Ba3SnO5 (I4/mcm); harmonic phonons in HSE06 (as a correction to r²SCAN's); lowest HSE06 optical phonon frequency at Γ (negative if imaginary): -105 cm^-1; highest zone-centre mode wavenumber from HSE06 neglecting LO/TO splitting: 714 cm^-1; HSE06 frequency of the lowest cell-doubling zone-boundary mode (imaginary modes shown as negative): -133 cm^-1; HSE06 imaginary soft-mode frequency (most negative value, 0 if none): -133 cm^-1; HSE06 maximum phonon frequency ω_max: 725 cm^-1